At the r2SCAN molecular dynamics level, the recoil ejection of SiCl from the surface of dimerized Si(100) (2×1) carrying 5.1 Cl atoms/nm² on former H sites of an adlayer of one H per dimer atom (COM kick to SiCl along the outward normal, E_recoil = 9.554 eV, 3 Si-Si bonds to slab, group's Si at depth 1.93 Å from topmost atom, A_cell = 1.18 nm², T = 0 K, one run) shows an increase in potential energy at t = 9.71 fs of 0.95 eV, an increase in potential energy at t = 20.17 fs of 2.78 eV, an increase in potential energy at t = 33.78 fs of 4.80 eV, an increase in potential energy at t = 49.14 fs of 5.99 eV, an increase in potential energy at t = 68.94 fs of 6.62 eV and an increase in potential energy at t = 93.14 fs of 6.59 eV.